Calculated properties

Mn2AmCmO6 [Pmn21] / r2SCAN+U / nearest neighbours (Mn–O): 1.92 Å / nearest neighbours (Am–O): 2.32 Å / nearest neighbours (Cm–O): 2.35 Å
Rb2PuO2Br4 [C2/m] / r2SCAN+rVV10 / nearest neighbours (Pu–O): 1.73 Å / nearest neighbours (Pu–Br): 2.83 Å / nearest neighbours (Rb–Br): 3.46 Å
TiCo2 [No. 194] / DFT (r2SCAN) / nearest neighbours (Co–Co): 2.32 Å / nearest neighbours (Ti–Co): 2.74 Å
SrAg2AlSe4 [No. 23] / r2SCAN+rVV10 / nearest neighbours (Al–Se): 2.38 Å / nearest neighbours (Ag–Se): 2.57 Å / nearest neighbours (Sr–Se): 3.25 Å
Ac2Ni2Se [No. 166] / r2SCAN+rVV10 / nearest neighbours (Ni–Ni): 2.41 Å / nearest neighbours (Ac–Ni): 3.13 Å / nearest neighbours (Ac–Se): 3.22 Å
BaCaS2 [No. 129] / r2SCAN+rVV10 / nearest neighbours (Ca–S): 2.76 Å / nearest neighbours (Ba–S): 3.06 Å
TaNbIr6 [P4/mmm] / DFT (r2SCAN) / nearest neighbours (Ir–Ir): 2.76 Å / nearest neighbours (Nb–Ir): 2.76 Å / nearest neighbours (Ta–Ir): 2.76 Å
Gd2AlGe6 [C2/m] / DFT (r2SCAN) / nearest neighbours (Ge–Ge): 2.48 Å / nearest neighbours (Al–Ge): 2.49 Å / nearest neighbours (Gd–Ge): 3.07 Å
MgCr3(SO4)6 [No. 146] / r2SCAN+U / nearest neighbours (S–O): 1.44 Å / nearest neighbours (Cr–O): 1.90 Å / nearest neighbours (Mg–O): 2.03 Å
Ga2TeSe2 [No. 9] / r2SCAN+rVV10 / nearest neighbours (Ga–Se): 2.45 Å / nearest neighbours (Ga–Te): 2.53 Å
Pa2Se4Cl [No. 46] / r2SCAN+rVV10 / nearest neighbours (Pa–Se): 2.77 Å / nearest neighbours (Pa–Cl): 2.79 Å
Zr2Be2Al [P4/mbm] / DFT (r2SCAN) / nearest neighbours (Be–Be): 2.20 Å / nearest neighbours (Be–Al): 2.53 Å / nearest neighbours (Zr–Be): 2.70 Å
NaAsTeO5 [P-1] / DFT (r2SCAN) / nearest neighbours (As–O): 1.64 Å / nearest neighbours (Te–O): 1.92 Å / nearest neighbours (Na–O): 2.31 Å
CuBe2GaS4 [No. 121] / DFT (r2SCAN) / nearest neighbours (Be–S): 2.14 Å / nearest neighbours (Cu–S): 2.27 Å / nearest neighbours (Ga–S): 2.27 Å
La3NiAg [No. 12] / DFT (r2SCAN) / nearest neighbours (Ni–Ni): 2.61 Å / nearest neighbours (La–Ni): 2.76 Å / nearest neighbours (Ag–Ag): 3.10 Å / nearest neighbours (La–Ag): 3.13 Å
MgPtZn [Amm2] / DFT (r2SCAN) / nearest neighbours (Pt–Zn): 2.66 Å / nearest neighbours (Mg–Zn): 2.70 Å / nearest neighbours (Mg–Pt): 2.71 Å
Sc3Pt2Ga [No. 123] / DFT (r2SCAN) / nearest neighbours (Sc–Pt): 2.82 Å / nearest neighbours (Sc–Ga): 2.89 Å
CeNF [No. 129] / DFT (r2SCAN) / nearest neighbours (Ce–N): 2.29 Å / nearest neighbours (Ce–F): 2.58 Å
Zr2AlSe [No. 63] / DFT (r2SCAN) / nearest neighbours (Al–Al): 2.54 Å / nearest neighbours (Zr–Se): 2.79 Å
BaMgAl2Sn [No. 44] / DFT (r2SCAN) / nearest neighbours (Al–Al): 2.75 Å / nearest neighbours (Al–Sn): 2.77 Å / nearest neighbours (Mg–Al): 2.80 Å / nearest neighbours (Ba–Sn): 3.62 Å
TlZnPuS3 [No. 63] / r2SCAN+rVV10 / nearest neighbours (Zn–S): 2.30 Å / nearest neighbours (Pu–S): 2.78 Å / nearest neighbours (Tl–S): 3.27 Å
Cs3HoEr2Te6 [C2/m] / r2SCAN+rVV10 / nearest neighbours (Er–Te): 3.07 Å / nearest neighbours (Ho–Te): 3.08 Å / nearest neighbours (Cs–Te): 3.76 Å
Cd2SbBr [No. 122] / r2SCAN+rVV10 / nearest neighbours (Cd–Sb): 2.72 Å / nearest neighbours (Cd–Br): 2.91 Å
Pd14CuGe [Amm2] / DFT (r2SCAN) / nearest neighbours (Pd–Ge): 2.59 Å / nearest neighbours (Pd–Cu): 2.60 Å / nearest neighbours (Pd–Pd): 2.70 Å